DFT results

formula; system; theory; remark; infrared intensity (per cell, field normal to the surface) [km/mol]
α-cristobalite SiO2(101) with 4.9 single silanols per nm²; "band of the scissor of CH2 bonded to C and N (mixed with the antisymmetric deformation of CH3 bonded to C; 2 modes per cell) at the reacting site after the step O-SiMe3* + SiH2(NEt2)2 → O-SiH2(NEt2)* + SiMe3(NEt2) (earlier: SiMe3(NMe2) binds at O-H and loses NMe2 as HNMe2), 1.6 nm² cell"; rev-vdW-DF2; "not checked against measurements; the product may have lower forms"; 0.3